Calculated properties

formula & symmetry & theory & vacuum work function [eV] \\
\hline
rhombohedral Al₂Hf₅N₃(011̄5) surface & R3̄m, No. 166 & DFT-r2SCAN & 3.67 \\